MACE-MPA-0+D3(BJ) (machine-learned potential) predicts that the Ge_Hf⁰ defect in hafnium germanate (C2/c) (24-atom simulation cell, with respect to the elemental phases) has a formation energy E_f of 8.10 eV.

SevenNet-0 (machine-learned potential) predicts that a neutral Ge-on-Sn antisite in SnGeSe3 (P21/c) (40-atom cell, from the pure elements) (remark: doubtful: it includes the strain energy of another functional's geometry) has a formation energy E_f of 0.46 eV.